crystal	space group	case	theory	calculated minimum direct band gap [eV]
RhBiSe	P213	at 10 GPa	HSE12s	1.163
As1 Na3 Sb2 Sr3	#189	at the lattice parameters of Na<sub>3</sub>Ba<sub>3</sub>AsSb<sub>2</sub>	WC	0.620